Calculated properties

According to PBE, Pb3HfZr2O9 [P4/mmm] (remark: doubtful) has an electron effective mass m* of 0.28 m_0.